Simulation summary

formula & system & functional & remark & result \\
\hline
low-density a-InGaZnO$_4$ (ρ = 4.75 g/cm³) & O atom (bonded to 3 In at 2.06 to 2.18 Å), defect-free quenched configuration #6 & HSE06 on r2SCAN geometries & such values missed their lab check; a learned potential made the glass & ¹⁷O C_Q 3.19 MHz \\
amorphous In-Ga-Zn-O (In:Ga:Zn = 1:2:1) & O atom (bonded to 2 Ga and 1 Zn; 3.37 Å from the defect) at interstitial H (charge +1; as a hydroxyl; nearest metals Ga at 2.5 Å, Ga at 2.5 Å, In at 2.6 Å, Ga at 2.9 Å and Ga at 3.3 Å) & LAK on r2SCAN geometries & such values missed their lab check; a learned potential made the glass & ¹⁷O C_Q -3.72 MHz \\
amorphous In-Ga-Zn oxide (In:Ga:Zn = 1:3:2) & O atom (bonded to 1 In, 2 Ga and 1 Zn; 2.70 Å from the defect) at an O vacancy holding one H (charge +1; as H on metal; the missing O was bonded to 1 In and 2 Ga; nearest metals Ga at 1.9 Å, Ga at 1.9 Å, In at 2.7 Å, Zn at 3.4 Å and In at 3.5 Å) & r²SCAN & such values missed their lab check; a learned potential made the glass & ¹⁷O C_Q -3.59 MHz; EFG asymmetry parameter η 0.78 \\
amorphous In-Ga-Zn-O (In:Ga:Zn = 4:1:1) & O atom (bonded to 4 In; 3.46 Å from the defect) at interstitial H (charge -1; as a hydroxyl; nearest metals Ga at 2.4 Å, In at 2.6 Å, In at 2.7 Å, In at 2.8 Å and In at 3.2 Å) & LAK on r2SCAN geometries & such values missed their lab check; a learned potential made the glass; metals trap two of the electrons, and in HSE06 such forms are almost never as stable as charge +1; includes a lasting rearrangement of the glass & ¹⁷O C_Q -1.13 MHz \\
amorphous In-Ga-Zn-O (In:Ga:Zn = 2:1:1) & O atom (bonded to 1 In and 2 Ga; 3.08 Å from the defect) at an O vacancy (charge 0; the missing O was bonded to 1 In, 1 Ga and 2 Zn; nearest metals In at 1.5 Å, Ga at 1.8 Å, Zn at 1.8 Å, Zn at 2.8 Å and Ga at 3.7 Å) & HSE06 on r2SCAN geometries & such values missed their lab check; a learned potential made the glass & ¹⁷O C_Q 5.83 MHz \\
amorphous In-Ga-Zn oxide (In:Ga:Zn = 2:3:1) & O atom (bonded to 3 In; 3.72 Å from the defect) at interstitial H (charge -1; as a hydroxyl; nearest metals Zn at 2.4 Å, In at 2.5 Å, In at 2.5 Å, In at 2.6 Å and In at 2.9 Å) & HSE06 on r2SCAN geometries & such values missed their lab check; a learned potential made the glass; metals trap two of the electrons, and in HSE06 such forms are almost never as stable as charge +1; includes a lasting rearrangement of the glass & ¹⁷O C_Q 6.64 MHz \\
amorphous In$_2$O$_3$ & O atom (of a hydroxyl; neighbours In at 2.31 Å (which has 6 O), In at 2.32 Å (6 O), In at 2.49 Å (6 O); H at 0.970 Å; 0.97 Å from the defect) at interstitial H (charge -1; as a hydroxyl; nearest metals In at 2.6 Å, In at 2.7 Å, In at 2.7 Å, In at 2.8 Å and In at 2.9 Å) & HSE06 on r2SCAN geometries & such values missed their lab check; a learned potential made the glass; it may ionize in a larger cell; metals trap two of the electrons, and in HSE06 such forms are almost never as stable as charge +1 & ¹⁷O C_Q -6.09 MHz; EFG asymmetry parameter η 0.08 \\
amorphous In-Ga-Zn-O (In:Ga:Zn = 2:1:2) & O atom (bonded to 1 In, 1 Ga and 1 Zn at 1.82 to 2.15 Å), defect-free quenched configuration #4 & LAK on r2SCAN geometries & such values missed their lab check; a learned potential made the glass & ¹⁷O C_Q 5.64 MHz \\
amorphous In-Ga-Zn-O (In:Ga:Zn = 4:2:3) & O atom (bonded to 2 In and 1 Zn at 1.89 to 2.05 Å) (the higher in coupling of 2 such), defect-free quenched configuration #3 & HSE06 on r2SCAN geometries & such values missed their lab check; a learned potential made the glass & ¹⁷O C_Q 5.90 MHz \\